Simulation summary

At the GGA-PBEsol level, monoclinic Ga2AgS3I (Cm, monoclinic) shows an isotropic aggregate VS of 2.003 km/s and a θD from elastic constants of 231.4 K. According to r²SCAN, tetragonal AuSr2 (I4/mmm, tetragonal) (remark: doubtful) has a DOS within ~0.2 eV of EF of 0.767 states/eV per atom. According to HSE06+D3, Cd2Ga2S5 (P-3m1) has an average volume per atom of 21 Å³/atom. At the HSE06 level, orthorhombic Ru2WNbTa2 (Cmmm, orthorhombic) (uniaxial [001] strain of -3%) (remark: without LO-TO splitting) shows a highest phonon wavenumber at q = 0 (without LO–TO splitting) of 252 1/cm. According to HSE06, orthorhombic LiSi2P3 (Imm2, orthorhombic) has a calculated band-gap energy of 0.8 eV. According to PET-OMAD-S+D3(BJ) (machine-learned potential), GaAl2P3 (P3m1) (+2% uniaxial strain along [0001]) has a strain energy of 3.476 meV atom⁻¹ and a uniaxial stress (tension positive) of 2.818 GPa. At the GGA-PBEsol level, trigonal Al2Pt2LaMg (P-3m1, trigonal) shows a ρλ product along [001] of 16.98 10⁻¹⁶ Ω m². At the SOGGA level, cubic ordered Rb0.5K0.5F (Fm-3m, cubic) shows an average volume per atom of 18 Å³/atom. Experimentally, HfGeO4 (I41/a) has a = 4.85, c = 10.5 Å (scheelite). At the r²SCAN level, scheelite-type hafnium germanate shows a cell parameter a of 4.854 Å, a unit cell dimension c of 10.52 Å, a crystallographic density Dx of 8.443 g/cm³, a mean nearest-neighbour distance of 1.831 Å, a minimum first-shell distance around Hf of 2.129 Å and a longest Hf bond length in the first coordination shell of 2.258 Å. According to r²SCAN, hexagonal iridium monoboride (IrB) (P6_3/mmc, hexagonal) (remark: without LO-TO splitting) has a highest phonon wavenumber at q = 0 (without LO–TO splitting) of 639 1/cm. According to r²SCAN, MgZrN2 (R-3m) (at 15 GPa) has an average volume per atom of 11 Å³/atom. According to SevenNet-l3i5+D3(BJ) (machine-learned potential), monoclinic Sc3LuC2Cl4 (Pm, monoclinic) has an E_form of -1.7 eV atom⁻¹. At the HSE06 level, TaPt5 (C2/m) (+1.5% biaxial strain in the (001) plane) shows a DOS within ~0.2 eV of EF of 0.450 states/eV per atom, a strain energy of 7.276 meV atom⁻¹ and an average in-plane stress (tensile positive) of 4.886 GPa. At the r²SCAN level, rhombohedral ordered CdS0.25Se0.75 (R3m, rhombohedral) (+1% biaxial strain parallel to (0001)) shows a calculated band-gap energy of 1.1 eV. According to HSE06, Nb2FePtSn2 (I-42d) (+1.5% biaxial strain in the (100) plane) has a unit cell dimension c of 12.24 Å, a crystallographic density Dx of 9.859 g/cm³, a mean nearest-neighbour distance of 2.603 Å, a minimum first-shell distance around Sn of 2.607 Å, a longest Sn bond length in the first coordination shell of 3.279 Å and a (100) out-of-plane strain of -1.197 %. According to SevenNet-0 (machine-learned potential), orthorhombic Nb6TaTi (Amm2, orthorhombic) (remark: without LO-TO splitting) has a highest phonon wavenumber at q = 0 (without LO–TO splitting) of 158 1/cm. At the GGA-PBEsol level, tetragonal ordered Mg3Ga0.5Al0.5 (P4/mmm, tetragonal) shows a wavenumber of the lowest-lying optical phonon at the Brillouin zone centre (negative if imaginary) of 99.97 1/cm, a phonon-limited basal-plane resistivity at 300 K of 6.895 micro-ohm cm, a phonon-induced electrical resistivity in the c direction at 300 K of 7.237 micro-ohm cm, an electron-phonon interaction constant lambda of 0.416 and an electron mean free path at 300 K of 13.33 nm. According to r²SCAN, tetragonal ZnCdMg2O4 (P-4m2, tetragonal) (+3% (001) biaxial strain, out-of-plane dimension fixed) has a calculated band-gap energy of 1.7 eV. According to r²SCAN, cubic Ag3PdN (Pm-3m, cubic) has an E_form of 0.5 eV atom⁻¹. At the MACE-MPA-0 (machine-learned potential) level, tetragonal Ga2Ti6N (I4/mmm, tetragonal) (remark: doubtful) shows a bulk elastic modulus of 137 GPa. At the OFR2 level, Mo3CP2 (R32) shows an average volume per atom of 13 Å³/atom. At the r²SCAN level, chalcopyrite BeGeAs2 shows a crystallographic density Dx of 4.850 g/cm³, a mean nearest-neighbour distance of 2.303 Å, a cell parameter a of 5.404 Å, a unit cell dimension c of 10.86 Å and an avg. NN distance at the Be site (4 neighbors) of 2.259 Å. According to LDA, cubic NiCo3 (Pm-3m, cubic) (3 GPa) has an average volume per atom of 10 Å³/atom. At the GGA-PBEsol level, SrIrGe2 (R-3m) shows a DOS within ~0.2 eV of EF of 0.580 states/eV per atom, a mean Fermi speed of 4.126 10⁵ m/s, a VRH shear modulus G of 33.46 GPa, a Hill Young's modulus EH of 88.78 GPa, a stiffness matrix element C11 of 178.8 GPa and a stiffness matrix element C12 of 92.32 GPa.